Simulation summary

Nb2Ca3O8 [C2/m] by hybrid DFT (HSE06) -> computed energy gap 5.48 eV
Cd2SeS [P3m1], (10-10) surface by DFT (r2SCAN) -> surface energy 0.37 J m-2
CaMo2O4 [I-4m2] by r²SCANh -> cell volume per atom 11.9 Å3/atom
Sn2TiO6 [P4_2/mnm] by hybrid DFT (HSE06) -> computed minimum vertical gap between the valence and conduction bands 3.56 eV
IrFe5 [Cmmm], (021) face by DFT (r2SCAN) -> surface energy 2.61 J m-2
CdHg4TeSe4 [I-4m2], (118) face by DFT (r2SCAN) -> surface energy 0.24 J m-2
In5Te3 [Cmcm], (112) face by r²SCAN+rVV10 -> surface energy 0.33 J m-2
HoO(NO3) [Aem2] by BSE on r²SCAN -> linear dichroism in N K-edge XAS 15.62 Mb, redshift of the first nitrogen K-edge peak from the conduction band onset by the Bethe-Salpeter equation 6.1 eV
PdLa2BaO5 [P4/mbm] by hybrid DFT (HSE06) -> computed minimum vertical gap between the valence and conduction bands 4.30 eV
AlCdAgTe3 [Cm] by hybrid DFT (HSE06) -> computed minimum vertical gap between the valence and conduction bands 1.30 eV, computed Eg^SOC 1.17 eV, volumetric mass density 5.39 g/cm³, decomposition energy ΔEd (compound minus competing phases) 21 meV atom⁻¹
Lu6FeBi2 [P-62m] by r²SCAN+rVV10, for the best-conducting or the mean polarisation (remark: above a zero of ε1 at 0.25 eV that is too damped to count) -> lowest plasmon energy ħω_p (highest-conductivity or averaged polarization) 14.45 eV
Al2CaO4 [Fd-3m] by a photodiode's simulation (drift-diffusion, with HSE06's gap and AMSET on r²SCAN's bands) -> bandwidth-efficiency product 0.00 GHz, quantum efficiency under 355 nm illumination 0.00 %
CsCOF3 [P21/c], (102) surface by r²SCAN+rVV10 -> surface energy 0.17 J m-2
LaKSe2 [R-3m], temperature: 300, mass of: K, mass: 132.9 by Boltzmann equation in r²SCAN, with K's mass set to 132.9 -> relative coherence contribution to the lattice thermal conductivity at 300 K (BTE, r2SCAN, one element's mass changed) 2.74 %, r2SCAN BTE 4ph share of heat-carrying phonon scattering at T = 300 K with mass substitution on one element 11.2 %, κ-weighted median phonon MFP at 300 K with mass substitution on one element (Boltzmann transport, r2SCAN meta-GGA) 14.9 nm, κph,a (300 K, r2SCAN BTE, modified mass for one atomic species) 2.68 W/mK, phonon thermal conductivity along the b axis at T = 300 K from r²SCAN Boltzmann transport calculations with the mass of one atomic species modified 2.68 W/mK, κph ∥ c (300 K, phonon BTE, DFT-r2SCAN, modified mass for one element) 1.37 W/mK
ZnCdTe2 [I-42d] by r²SCAN+rVV10 -> volumetric mass density 5.72 g/cm³, decomposition energy ΔEd (compound minus competing phases) 3 meV atom⁻¹, cohesive energy per atom 2.51 eV atom⁻¹
TbLiSb2 [P4/nmm] by Meep, on r²SCAN -> contrast of the reticle's dense line/space pattern 92.4 %, reticle-induced offset in best focus between two pitches 10.9 nm
Be2Si2AsP3 [C2] by PBEsol, with HSE06's band energies -> percentage of n-type resistivity due to acoustic-phonon scattering, rounded to the nearest 5% 25 %, electron momentum scattering time 180 fs, electron mobility along the highest-mobility axis (full matrix elements) 1200 cm²/Vs, n-type Seebeck coefficient magnitude predicted by that model for 10¹⁸ carriers/cm³ 320 μV/K, electron density-of-states effective mass (HSE06) 0.38 m0, n-type weighted mobility μn(md*/m0)^(3/2) 200 cm²/Vs
BeMgSi2P4 [I-4] by Boltzmann equation in r²SCAN -> relative coherence contribution to the lattice thermal conductivity at 300 K (BTE, r2SCAN) 0.25 %, κph anisotropy ratio (max/min, 300 K, r2SCAN-BTE) 1.04, 300 K lattice thermal conductivity (LTC) in the lowest-κ direction from r2SCAN Boltzmann transport calculations 35.92 W/mK, average relative linewidth ⟨Γ/ω⟩ at 300 K from the r2SCAN phonon Boltzmann equation 0.41 %, κl,avg (300 K, phonon BTE, r2SCAN) 36.36 W/mK
In3Ti10Sb3 [P-62m], (10-11) face by DFT (r2SCAN) -> surface energy 1.56 J m-2
Nb5TaC4 [C2/m] by DFT (r2SCAN) -> formation energy -0.61 eV atom⁻¹
Sc4O4SeS2 [Amm2] by DFT (r2SCAN) -> total magnetic moment per atom 0.00 μ_B/atom
ε-InAu3 by DFT (r2SCAN) -> Fermi velocity (RMS average) 12.75 10⁵ m/s, plasma frequency along the a axis 8.85 eV, b-axis plasma energy ħω_p 7.76 eV, unscreened plasma frequency along c 7.69 eV
BiSb3O9 [P2_1/m] by r²SCAN+rVV10 -> volumetric mass density 7.29 g/cm³, decomposition energy ΔEd (compound minus competing phases) 8 meV atom⁻¹, cohesive energy per atom 4.34 eV atom⁻¹
Zn2CdTe3 [Cc] by hybrid DFT (HSE06) -> computed minimum vertical gap between the valence and conduction bands 2.00 eV, computed Eg^SOC 1.70 eV
Be4Te3Se [P-4m2] by Boltzmann equation in r²SCAN+rVV10 -> relative coherence contribution to the lattice thermal conductivity at 300 K (BTE, r2SCAN) 0.18 %, κph anisotropy ratio (max/min, 300 K, r2SCAN-BTE) 1.42, 300 K lattice thermal conductivity (LTC) in the lowest-κ direction from r2SCAN Boltzmann transport calculations 33.18 W/mK, average relative linewidth ⟨Γ/ω⟩ at 300 K from the r2SCAN phonon Boltzmann equation 0.32 %, κl,avg (300 K, phonon BTE, r2SCAN) 42.36 W/mK
Ga5La3SiO14 [P3] by DD-RSH-CAM with spin-orbit coupling -> computed excess of the smallest direct bandgap over the fundamental bandgap at the DD-RSH-CAM level 0.01 eV
Ba2CaRh [Immm] by r²SCAN+rVV10 -> formation energy -0.20 eV atom⁻¹
K3PS4 [Pnma] by DFT (r2SCAN) -> volumetric mass density 2.11 g/cm³, decomposition energy ΔEd (compound minus competing phases) -68 meV atom⁻¹, cohesive energy per atom 3.41 eV atom⁻¹
InNaSe2 [R-3m], (10-17) face by r²SCAN+rVV10 -> surface energy 0.47 J m-2
GaAuZr [P-6m2] by DFT (r2SCAN) -> total magnetic moment per atom 0.00 μ_B/atom
Cu3La4Sb8 [I-42m], (100) face by DFT (r2SCAN) -> surface energy 0.81 J m-2
Cd4TeSe3 [I-42m], temperature: 300, bands: hse06, carriers: electrons, doping: 19 by r²SCAN's bands fitted to HSE06's (with spin-orbit coupling) -> input bandgap (HSE06+SOC) 1.30 eV